Simulation summary

compound; space group; method; result
SrHfSb2; R-3m; r2SCAN+rVV10; "Hf 5d orbital occupancy per atom 2.8; Sb 5s orbital occupancy per atom 1.6; centre of gravity of the occupied Sb 5s states with respect to the Fermi energy -9.27 eV; Sb 5p orbital occupancy per atom 4.2; centre of gravity of the occupied Sb 5p states with respect to the Fermi energy -2.42 eV"
C2H8N4O4Se; P-1; HSE06 hybrid DFT; "computed smallest direct band-gap energy E_g,dir 5.96 eV; computed E_g^SOC 5.78 eV"
La4Ni3Ge12; Pmm2; r2SCAN meta-GGA; "Ge 4s orbital occupancy per atom 1.4; centre of gravity of the occupied Ge 4s states with respect to the Fermi energy -8.53 eV; Ge 4p orbital occupancy per atom 2.7; centre of gravity of the occupied Ge 4p states with respect to the Fermi energy -3.08 eV"
strontium orthogermanate (Sr2GeO4); P2_1/c; r2SCAN meta-GGA; "Ge 4s orbital occupancy per atom 0.5; germanium 4s band centre (filled states only, valence band top at zero) -6.04 eV; Ge 4p orbital occupancy per atom 1.0; germanium 4p band centre (filled states only, valence band top at zero) -3.24 eV; O 2p orbital occupancy per atom 5.2; oxygen 2p band centre (filled states only, valence band top at zero) -1.58 eV"